Computed values

| Formula | Symmetry | Case | Method | Remark | Result |
|---|---|---|---|---|---|
| F-43m 3C-SiC with 0.926% Ga occupancy of the Si site (4.5×10²⁰ cm⁻³) | - | neutral dopants in a periodic supercell, undoped r2SCAN lattice parameters, without SOC | DFT-r2SCAN | the same calculation in HSE06 missed its lab check | optical effective mass of the valence-band holes 0.753 mₑ; unscreened free-carrier plasma energy 0.905 eV |
| β-Si3N4 | P63/m | zinc-for-silicon substitution, lowest-energy configuration for each charge state | DFT-HSE06 | not checked against measurements | formation energy change ΔE_form at the VBM for defect charge -2 and a -1.5% hydrostatic change in cell volume 226 meV; formation energy change ΔE_form at the VBM for defect charge -2 and a +1.5% hydrostatic change in cell volume -227 meV; change in defect formation energy at -2% biaxial strain in the (001) plane for charge state -2, with the Fermi level at the VBM 388 meV; change in defect formation energy at +2% biaxial strain in the (001) plane for charge state -2, with the Fermi level at the VBM -441 meV; formation energy at -1% strain under [100] uniaxial stress relative to the unstrained crystal, charge state -2, energetically most favourable orientation, Fermi level at the valence band maximum 13 meV; formation energy at +1% strain under [100] uniaxial stress relative to the unstrained crystal, charge state -2, energetically most favourable orientation, Fermi level at the valence band maximum -92 meV |
| the gas-phase reaction Si(iPr)F3 → SiF3 + iPr | - | - | a collision-limit estimate on CCSD(T)//PBE0-D3(BJ) | not checked against measurements | common logarithm of an upper bound on the high-pressure-limit rate constant in s⁻¹ at 200 °C -23.8; common logarithm of an upper bound on the high-pressure-limit rate constant in s⁻¹ at 300 °C -16.2; common logarithm of an upper bound on the high-pressure-limit rate constant in s⁻¹ at 400 °C -10.9 |
| bare GaN(11-20) | - | reaction GaH(g) → GaH* (adsorption of a growth species), calculated in a cell of 1.14 square nanometers | r2SCAN+rVV10 | charges from the smooth valence density | Bader charge of the adsorbed Ga atom 0.67 e; Bader charge of the adsorbed H atom -0.43 e |
| unimolecular decomposition of Si2H4 to 2 SiH2 in the gas phase | - | parent molecule: disilene | PBE0-D3(BJ)//ωB97X-D3(BJ) | not checked against measurements | bond dissociation energy at 0 K 2.82 eV |
| am-Al2O3 with a surface F concentration of 7.2 at./nm² | - | F atom (bonded to 2 Al of the surface) of reacted XeF2 (split into Xe (with no bond to the surface) and 2 × F (on Al)), coverage = 0.90/nm2 | r2SCAN on r2SCAN+rVV10 geometries | one small patch, and a learned potential made the glass; the surface is metastable, as it has a lower form; other products may be lower | F Bader charge (ground state) -0.88 e; Bader charge on F in the core-hole state, including the charge of the hole -0.05 e; number of electrons gained by the adsorbate on core-hole formation from Bader analysis, which overestimates the charge transfer 0.14 |
| bare Ru(0001) | - | ordered monolayer of the alkyne C8H6 (R-C≡CH → RCC* + ½ H2, R = phenyl), 3.97 molecules per nm², 2 per cell | r2SCAN+rVV10 on rev-vdW-DF2 geometries | not checked against measurements | grafting energy per molecule from the vapour onto the ungrafted surface (favourable when negative) -3.12 eV; work function Φ of the uncoated substrate 5.17 eV |
| pristine am-InGaZnO4 surface | - | surface Zn atom (bonded to 4 O; 1.6 Å below the adsorbate-free surface's top heavy atom) beside reacted Ta(NMe2)5 (split into C8H24N4Ta (on Ga and O) and C2H6N (on Ga)), coverage = 0.86/nm2 | r2SCAN on r2SCAN+rVV10 geometries | one small patch, and a learned potential made the glass; other products may be lower | Zn Bader charge (ground state) 1.32 e; Bader charge on Zn in the core-hole state, including the charge of the hole 1.90 e |
| cation-codoped polar orthorhombic HfO2 containing Y (6.25% of cation sites) and Ta (6.25% of cation sites) | - | (001)-oriented film at +2% biaxial strain, single Hf28Y2Ta2O64 special quasirandom structure | r2SCAN+rVV10 | - | ECN(O) 3.3; average length of bonds to O 2.140 angstrom |
| initially clean Ge(100)-p(2×2) with buckled dimers after adsorption of 0.8 O atoms per nm² | - | simulation cell with a 1.28 nm² cross-section parallel to the surface | r2SCAN+rVV10 | a rebuilt layer, which a real surface needn't reach; this method missed its lab check on level shifts | vacuum-referenced valence-band maximum (VBM) of the slab -5.01 eV; conduction band minimum of the slab relative to vacuum -4.51 eV |
| bcc Mo(100) after random deposition of 8.2 F atoms/nm² and subsequent annealing | - | averaged over 2 configurations, surface cell area 159 Å² | DFT-r2SCAN | the bare face reconstructs in this cell | avg. Mo-F bond length, deposit–substrate 2.10 angstrom |
| 4H-SiC | - | iridium-for-silicon substitution, hexagonal Si site, spin moment 1 μB in charge state 0 and 2 μB in charge state -1 | HISS | - | mass-weighted lattice relaxation ΔQ between the 0 and -1 charge states 0.74 amu^½ Å; maximum ionic displacement between the 0 and -1 charge states 0.08 angstrom |